[RPBE//rev-vdW-DF2] BHBr* dissociation to BH* + Br* at the (110) surface of molybdenum (remark: not checked against measurements): reaction energy (each species adsorbed separately) = -0.79 eV
[rev-vdW-DF2] CH3C(C)C(C)CH3* dissociation to CH3C(C)C(C)CH2* + H* at the (10-11) surface of ruthenium (remark: not checked against measurements): reaction energy (each species adsorbed separately) = 0.09 eV
[rev-vdW-DF2] dissociation of adsorbed Co(CO)3(NO) into adsorbed Co(CO)3 and NO on the Si-terminated CoSi2(111) surface (remark: this method puts whole depositions too far uphill): reaction energy (each species adsorbed separately) = -1.33 eV
[optB88-vdW//r2SCAN+rVV10] methyl-functionalized amorphous SiO2 (model of SiOCH) with 2.8 Si-CH3/nm² and 1.4 OH/nm², reaction imidazole → N2C3H3* + H* (by N-H scission, opening one of the surface's Si-O bonds), 1.45 nm² cell (remark: not checked against measurements; one patch of a glass that a learned potential made; the slab may have a lower form): reaction energy (from the separated reactants to the adsorbed products) = 0.80 eV
[optB88-vdW//r2SCAN+rVV10] bare W(110), reaction MoOF4 → MoF4* + O*, 1.13 nm² cell (remark: not checked against measurements; a structure isn't fully relaxed): reaction energy (from the separated reactants to the adsorbed products) = -4.43 eV
[rev-vdW-DF2//r2SCAN+rVV10] H-passivated Si(100)-2×1 with each dimer atom bonded to one H, reaction Si-H* + HfCpCl3 → Si-HfCl3* + CpH (HfCpCl3 = trichloro(cyclopentadienyl)hafnium), 1.18 nm² cell (remark: not checked against measurements): reaction energy (from the separated reactants to the adsorbed products) = 1.00 eV, reaction energy (from the separated reactants to the separated products) = 1.36 eV, desorption energy of the gaseous product = 0.36 eV
[r2SCAN+rVV10] pristine Cu(111), reaction C2F3O2* → C2F3O* + O* at a full inhibitor layer of CF3COOH (bound by CF3COOH → C2O2F3* + ½ H2; 6.1 per nm²), 1.48 nm² cell (remark: this method missed its lab check on layers' densities and losses; other bonds change too; the products may lie far above their lowest places): reaction energy (to the adsorbed products) = 1.88 eV
[optB88-vdW//rev-vdW-DF2] the reaction IrO(CH2CHCHCH2)* → Ir(CH2CHCHCH2)* + O* on Ir(111) (remark: this method puts whole depositions too far uphill): reaction energy (each species adsorbed separately) = -0.01 eV
[rev-vdW-DF2] detachment of CH3 from surface-bound Al(CH3), with both CH3 and Al staying adsorbed, on Al/Sc-terminated Al3Sc(111) (remark: this method puts whole depositions too far uphill): reaction energy (each species adsorbed separately) = 0.27 eV
[rev-vdW-DF2//r2SCAN+rVV10] Si0.5Ge0.5(100)-(2×1), with one Cl on each dimer atom, etch step (*Ge)(*Si)SiCl2 + H(g) → (*Ge)SiHCl2 + *Si• (H• breaking the Si-Si back bond; once the site has reacted with 1 Cl2), 1.22 nm² cell (remark: not checked against measurements; includes the strain of a crowded layer; one random arrangement of the alloy; other bonds change too): reaction energy (from the separated reactants to the product) = -2.18 eV
[r2SCAN+rVV10//rev-vdW-DF2] C2H4* dissociation to CH2CH* + H* at the (211) surface of rhodium (remark: not checked against measurements; the slab's lower magnetic state isn't used): reaction energy (each species adsorbed separately) = -0.04 eV
[rev-vdW-DF2] the reaction Ni(CH3CH(CH2)CH3)Cl* → Ni(CH3C(CH2)CH3)Cl* + H* on Al/Ni-terminated NiAl(110) (remark: this method puts whole depositions too far uphill): reaction energy (each species adsorbed separately) = -0.34 eV